Calculations on one HF molecule on free-standing graphene with a V2 defect whose 4 edge carbons are exchanged for N (at the transition state for passing through) with r2SCAN+rVV10 yield a COM–sheet midplane separation of 0.04 angstrom, an in-plane radial distance r of the center of mass from the defect center of 0.15 angstrom, an acute angle between the line from the molecule's F to its H and the sheet's normal of 67 degrees, a QTAIM charge of the molecule of 0.01 e, a min. r(H_mol···N_sheet) of 1.24 angstrom and a F-H bond distance in the molecule of 1.060 angstrom.